Formula	Symmetry	Theory	Relative energy vs. the Pnma polymorph [meV/atom]
CaF<sub>2</sub> (calcium fluoride)	P4<sub>2</sub>/mnm	vdW-DF	34.87